Computed values

ωB97M-V/C-PCM//B3LYP-D4 run on H3PO4-induced splitting of the Si–N bond in a water-solvated silicon nitride cluster (Si(NHSiH3)2(NH2)-NH2), extra explicit waters: 3, etchant: 1 M, mechanism: associative (remark: this method missed its lab check; no saddle was found, so a constrained structure stands in for it) finished: first transition-state free energy referenced to the reactants at infinite separation (silicon–oxygen bond formation, 25 °C) = 15.4 kJ/mol
LC-ωPBE-D3(BJ)/SMD//B3LYP-D4 run on NH2O⁻-induced rupture of the Si–Si bond in the model silicon cluster SiH3-SiH3 in water, extra explicit waters: 3, etchant: 1 M, mechanism: associative (remark: this method missed its lab check; no saddle was found, so a constrained structure stands in for it) finished: first transition-state free energy referenced to the reactants at infinite separation (silicon–oxygen bond formation, 25 °C) = 27.1 kJ/mol
LC-ωPBE-D3(BJ)/SMD//B3LYP-D4 run on the aqueous oxidation of the Si-H bond of Si(OSiH3)2(SiH3)-H (a cluster model of silicon's native oxide) by ClO⁻, 3 further explicit waters, etchant at 1 mol/L, multistep oxidation (remark: this method missed its lab check; no saddle was found, so a constrained structure stands in for it; in ωB97M-V/SMD it lies below a neighboring minimum, so is no barrier from that side) finished: first transition-state free energy referenced to the reactants at infinite separation (silicon–oxygen bond formation, 25 °C) = 36.0 kJ/mol
PBE0-D3(BJ)/SMD//B3LYP-D4 run on the aqueous cleavage of the Si-O bond of SiH(CH3)2-OSiH3 (a cluster model of a silylated oxide or low-k film) by acid hydrolysis with H3O⁺, 3 further explicit waters, etchant at 1 mol/L, associative path (remark: this method missed its lab check; in ωB97M-V/SMD it lies below a neighboring minimum, so is no barrier from that side; probably too high, as the hydronium must stay beside the bond) finished: G(TS1) − ΣG(isolated reactants) at 25 °C (Si–O bond formation and 2 H transfers) = 82.8 kJ/mol, Gibbs free energy change ΔG on going from the separated reactants to the second TS (Si–O scission) at 25 °C = 71.8 kJ/mol
LC-ωPBE-D3(BJ)/SMD//B3LYP-D4 run on the aqueous cleavage of the Sn-N bond of Sn(OH)3-NHSn(OH)3 (a cluster model of the oxidised surface of a nitride of Sn) by H2O2 (keeping its O-O bond), 3 further explicit waters, etchant at 1 mol/L, a path on which the metal first binds the new group (remark: this method missed its lab check; includes the metal's uptake of water; the metal may hold too few waters; forms with a further bridge, which can be much lower, were left out) finished: free energy of TS1 (Sn–O formation with H transfer) relative to the isolated reactants at 25 °C = -68.6 kJ/mol, relative Gibbs energy ΔG of the intermediate (bond uncleaved, incoming non-water group bound to the metal, 25 °C, separated reactants as zero) = -86.2 kJ/mol, ΔG(TS2, Sn–N cleavage + H transfer) vs. separated reactants at 25 °C = -27.2 kJ/mol, Gibbs free energy change from the separated reactants to the product complex at 25 °C = -100.8 kJ/mol
ωB97M-V/C-PCM//B3LYP-D4 run on the aqueous cleavage of the Si-O bond of Si(OSi(OH)3)2F-OSi(OH)3 (a cluster model of SiO2) by OH⁻, 3 further explicit waters, etchant at 1 mol/L, associative path (remark: this method missed its lab check; no saddle was found, so a constrained structure stands in for it) finished: first transition-state free energy referenced to the reactants at infinite separation (silicon–oxygen bond formation, 25 °C) = -0.8 kJ/mol
LC-ωPBE-D3(BJ)/SMD//B3LYP-D4 run on Si–H oxidation in SiH(GeH3)(OH)–H (SiGe cluster model) by H2O2(aq), extra explicit H2O: 3, etchant: 1 mol/L, reaction type: multistep oxidation (remark: this method missed its lab check; in ωB97M-V/SMD it lies below a neighboring minimum, so is no barrier from that side) finished: G(TS1) − ΣG(isolated reactants) at 25 °C (Si–O bond formation and 2 H transfers) = 76.1 kJ/mol
r2SCAN-D4/SMD//B3LYP-D4 run on aqueous-phase F⁻ plus NH4⁺ step cleaving the Ge-Ge bond of Ge(GeH3)2(OH)-GeH3 (cluster representation of germanium), 3 additional explicit water molecules, 1 M preassociated etchant, direct pathway without adduct formation (remark: this method missed its lab check; no saddle was found, so a constrained structure stands in for it) finished: free energy of TS1 (forming Ge-F, breaking Ge-Ge) relative to isolated reactants at 25 °C = 119.4 kJ/mol
PBE0-D3(BJ)/SMD//B3LYP-D4 run on aqueous-phase rupture of the Sn–O linkage by HBr in a tin-oxo photoresist modeled as the cluster Sn(CH3)(OH)2-OSn(OH)2CH3, extra explicit H2O: 3, etchant: 1 mol/L, preassociated, pathway: metal binds incoming ligand first (remark: this method missed its lab check; includes the metal's uptake of water; the metal may hold too few waters; forms with a further bridge, which can be much lower, were left out) finished: first transition-state free energy referenced to the reactants at infinite separation (tin–bromine bond formation, 25 °C) = -25.4 kJ/mol, Gibbs free energy change ΔG on going from the separated reactants to the second TS (Sn–O scission) at 25 °C = -31.6 kJ/mol
r2SCAN-D4/SMD//B3LYP-D4 run on Si–N scission reaction between F⁻ and a water-solvated silicon nitride cluster (SiF3-N(SiH3)2), extra explicit waters: 4, etchant: 1 M, mechanism: associative (remark: this method missed its lab check; no saddle was found, so a constrained structure stands in for it; in ωB97M-V/SMD it lies below a neighboring minimum, so is no barrier from that side) finished: first transition-state free energy referenced to the reactants at infinite separation (silicon–fluorine bond formation, 25 °C) = 26.5 kJ/mol
ωB97M-V/C-PCM//B3LYP-D4 run on aqueous Si–Br bond breaking by H2O with H3PO4 as promoter in Si(SiH3)3–Br (cluster model for Si following halogen-based etching), extra explicit waters: 3, etchant: 1 M, mechanism: associative (remark: this method missed its lab check; no saddle was found, so a constrained structure stands in for it) finished: first transition-state free energy referenced to the reactants at infinite separation (silicon–oxygen bond formation, 25 °C) = 34.7 kJ/mol
ωB97M-V/C-PCM//B3LYP-D4 run on aqueous-phase Si–Ge bond scission by HF + H3O⁺ in the SiGe model cluster SiH2(GeH3)-GeH3, extra explicit H2O: 3, etchant: 1 mol/L, preassociated, mechanism: associative (remark: this method missed its lab check; no saddle was found, so a constrained structure stands in for it) finished: free energy of TS1 (Si–F formation with H transfer) relative to the isolated reactants at 25 °C = 144.9 kJ/mol
ωB97M-V/SMD//B3LYP-D4 run on Ge(OH)F2-OSiH3 + H2O (aqueous Ge–O cleavage, SiGe oxide cluster model), associative reaction in pure water with 3 more waters included explicitly (remark: this method missed its lab check; no saddle was found, so a constrained structure stands in for it; in ωB97M-V/SMD it lies below a neighboring minimum, so is no barrier from that side) finished: first transition-state free energy referenced to the reactants at infinite separation (germanium–oxygen bond formation, 25 °C) = 17.3 kJ/mol